DFT results

A surface Hf atom (bonded to 6 O, and to N of the adsorbate; 1.1 Å below the adsorbate-free surface's top heavy atom; one of 2 alike) beside the adsorbed product of the step O-H* + Ta(NMe2)5 → O-Ta(NMe2)4* + HNMe2 on OH-terminated m-HfO$_2$(001) (7.6 bridging OH nm⁻²) (coverage 0.95 per nm²) was studied in PBEsol ΔSCF on r²SCAN+rVV10 geometries (remark: its lab check passed, but had no case like this; its calibration, in a metal, may not carry over; the product may have lower forms; less sure for a transition metal in a compound), where its core-level Hf 4f7/2 binding energy (from the vacuum level of the adsorbate-free surface, calibrated to one measured line) equals 20.79 eV.